Sr-substituted polar orthorhombic Hf0.5Zr0.5O2 with Sr on 3.12% of cation sites and 1.56% of the O sites vacant to compensate it, (111) film, εxx = εyy = -1%, single SQS cell (Zr16Hf15SrO63), lowest unconstrained switching pathway found, 32 f.u. switched by DFT (PBEsol) (remark: not checked against measurements) => transition-state energy for polarization switching, relative to the initial polar state 36.7 meV per formula unit
Gd-substituted polar orthorhombic Hf0.75Zr0.25O2 with Gd on 6.25% of cation sites and 1.56% of the O sites vacant to compensate it, stress-free, single Hf23Zr7Gd2O63 special quasirandom structure, collective polarization reversal through the Pbcm intermediate with oxygen crossing the cation planes by DFT (r2SCAN) (remark: not checked against measurements) => transition-state energy for polarization switching, relative to the initial polar state 162.6 meV per formula unit, ΔE between final and initial polarization states, E_final − E_initial, with dopants kept on their original sites 3.0 meV per formula unit, half of the polarisation reversal 2P_s along the c-axis 67.7 μC/cm²
In-substituted wurtzite GaN (8.33% cation-site substitution), (0001) film, εxx = εyy = -3%, single SQS cell (Ga44In4N48), lowest unconstrained switching pathway found, 48 f.u. switched by DFT (r2SCAN) (remark: not checked against measurements) => transition-state energy for polarization switching, relative to the initial polar state 126.3 meV per formula unit
Cr-substituted polar orthorhombic HfO2 with Cr on 12.5% of cation sites and 3.12% of the O sites vacant to compensate it, zero stress, single Hf28Cr4O62 SQS cell, homogeneous polarization switching with polar and spacer layers interchanged by DFT (r2SCAN) (remark: not checked against measurements; another path to the same state is lower) => transition-state energy for polarization switching, relative to the initial polar state 82.3 meV per formula unit